DFT results

When Sc5Al2N7 in R-3m is calculated with DFT-PBE, the lattice parameter a is 3.114 Å, the length of lattice vector c is 53.34 Å, the mass per unit volume is 4.191 g/cc and the average nearest-neighbor distance ⟨d_NN⟩ is 2.193 Å.
When ordered TiCl1.5I1.5 in Amm2 (+1% axial strain in the [100] direction) is calculated with PBE+D3(BJ), the lattice parameter a is 5.977 Å, the unit-cell parameter b is 11.58 Å, the length of lattice vector c is 6.874 Å, the mass per unit volume is 4.068 g/cc, the average nearest-neighbor distance ⟨d_NN⟩ is 2.549 Å and the minimum distance from Ti to its nearest neighbors is 2.418 Å.